Calculated properties

[r²SCAN+rVV10] F2H2Na2O10S3 (C2, #5): magnetic moment = 0.00 μB per atom
[DFT-PBE] Li4AgI5 (Cc): magnetic moment = 0.00 μB per atom
[DFT (r2SCAN)] CaPt4Zn2 (I4/mmm, #139): magnetic moment = 0.00 μB per atom
[DFT (r2SCAN)] hexagonal Co3N: magnetic moment = 0.00 μB per atom
[DFT (r2SCAN)] Ba4CuO5 (Cmcm, #63): magnetic moment = 0.00 μB per atom
[DFT (r2SCAN)] Nd2Zn4Sb2As3 (R-3m) (remark: 4f moments left out): magnetic moment = 0.00 μB per atom
[r²SCAN+rVV10] LN-type O3SnZn: magnetic moment = 0.00 μB per atom
[DFT (r2SCAN)] IrNi4Pt2Ta3 (C2/m, #12): magnetic moment = 0.00 μB per atom
[DFT (r2SCAN)] KTl (Pm-3m, #221): magnetic moment = 0.00 μB per atom
[DFT (r2SCAN)] CoLiO4Sb (C2/m, #12): magnetic moment = 0.00 μB per atom
[DFT-PBE] inverse perovskite InNTm3 (remark: 4f moments left out): magnetic moment = 0.00 μB per atom
[r²SCAN+rVV10] Ba2CrP2 (Ibam, #72): magnetic moment = 0.00 μB per atom
[r²SCAN+U] BaNiSi2O6 (C2/c): magnetic moment = 0.00 μB per atom
[DFT (r2SCAN)] Fe2La2NSi2 (C2/m, #12): magnetic moment = 0.00 μB per atom
[HSE06+D3] TlPt2Se3 (P-3m1): magnetic moment = 0.00 μB per atom
[r²SCAN+rVV10] FeKN3Ta (Cc, #9): magnetic moment = 0.00 μB per atom
[r²SCAN+U] FeTi2MoO7 (P-1) (remark: the magnetic order is undecided): magnetic moment = 0.18 μB per atom
[DFT (r2SCAN)] GaGe2Li4Ni2 (P3m1, #156): magnetic moment = 0.00 μB per atom
[DFT (r2SCAN)] Cl6Cs2HgMn (P4/mbm, #127): magnetic moment = 0.00 μB per atom
[DFT (r2SCAN)] CoAs2O6 (P-31m): magnetic moment = 0.00 μB per atom
[DFT (r2SCAN)] Fe2CoB (I-4): magnetic moment = 1.59 μB per atom
[DFT (r2SCAN)] Np4S3Se7 (Pm, #6) (remark: the magnetic order is undecided): magnetic moment = 1.00 μB per atom
[DFT (r2SCAN)] K2MoNb2O9 (P1, #1): magnetic moment = 0.00 μB per atom
[DFT (r2SCAN)] Sr2InTaO6 (R-3): magnetic moment = 0.00 μB per atom